Simulation summary

NaLiPt4Al8 in P-3m1
functional: r²SCAN
mass density: 7.32 g/cm^3
energy relative to the most stable decomposition products: 21 meV/atom
cohesive energy of the solid: 4.73 eV per atom
DOS at E_F: 0.34 per eV per atom